Calculated properties

When LaPd₂Au₁₀ (Fmmm, No. 69) is calculated with DFT-r2SCAN, the volume is 19 Å³/atom.
We ran DFT-r2SCAN on TiTa₆W₅ (Immm, No. 71) and found that its volume is 17 Å³/atom.
We ran DFT-r2SCAN on CoTa8Se8 (Pnma) and found that its volume is 20 Å³/atom.
When SrLa₅In₃ (P6̄2m, No. 189) is calculated with DFT-r2SCAN, the volume is 34 Å³/atom.